Sr2Zn2BiSbF2 (space group P4mm)
functional: r²SCAN+rVV10+SOC
ΔEf: -1.9 eV/atom

WMoIrNi (space group Pmmm)
functional: RPA@r²SCAN
ΔEf: -0.1 eV/atom

Ca2MgTeS2 (space group C2/c)
functional: r2SCAN
ΔEf: -1.9 eV/atom

Hf2PbGeO8 (space group Cmmm)
functional: r2SCAN
ΔEf: -2.5 eV/atom

IrAsO4 (space group I41md)
functional: r2SCAN
ΔEf: -1.0 eV/atom

Ag4Ge2TeS5 (space group Cm)
functional: r2SCAN
ΔEf: -0.3 eV/atom

Ag4Zn2Al (space group Cmmm)
functional: PET-OMat-S (machine-learned potential)
ΔEf: 0.0 eV/atom

Sr3VBiO8 (space group R3m)
functional: r²SCAN+D3(BJ)-ATM
ΔEf: -2.5 eV/atom

InAl3PSb3 (space group Pmm2)
functional: HSE06
ΔEf: -0.3 eV/atom

Hf3TiRh4Bi4 (space group P-43m)
functional: PBEsol
ΔEf: -0.6 eV/atom

Rb2LiAlF6 (space group P-3m1)
functional: r2SCAN
ΔEf: -3.4 eV/atom

Ta2ZrCN2 (space group P3m1)
functional: PBEsol
ΔEf: -1.2 eV/atom

CdSiAsN (space group I212121)
functional: PBEsol
ΔEf: -0.2 eV/atom

Ga2B2As2PSb (space group P2)
functional: PBEsol
ΔEf: 0.1 eV/atom

ZrCuGa (space group P-6m2)
functional: HSE06
ΔEf: -0.5 eV/atom

alpha-AlF3 (space group R-3c)
functional: r2SCAN
ΔEf: -3.9 eV/atom
lab value: formation enthalpy = -1504 kJ/mol (298 K)

Au2ZnGeS4 (space group I-42m)
functional: vdW-DF-cx
ΔEf: -0.2 eV/atom

Ta2Ti2CN (space group Imm2)
functional: BEEF-vdW
remark: doubtful: it includes the strain energy of another functional's geometry
ΔEf: -0.8 eV/atom

TiPd2In (space group P4/mmm)
functional: optB86b-vdW
ΔEf: -0.6 eV/atom

Ti4InGeC2 (space group P-6m2)
functional: HSE06
remark: doubtful: it includes the strain energy of another functional's geometry
ΔEf: -0.9 eV/atom

ZnF2 (space group R-3m)
functional: rev-vdW-DF2
ΔEf: -2.3 eV/atom
lab value: ZnF2 (P42/mnm): formation enthalpy = -764.4 kJ/mol (298 K, fluorine bomb calorimetry)

Mn3W3Si2 (space group R32)
functional: RPA@PBEsol
remark: doubtful: it includes the strain energy of another functional's geometry
ΔEf: -0.1 eV/atom

PtCu2Al4 (space group Cmmm)
functional: r²SCAN+SOC
ΔEf: -0.5 eV/atom

Mg2Sc2Pd (space group I4/mmm)
functional: r2SCAN
ΔEf: -0.4 eV/atom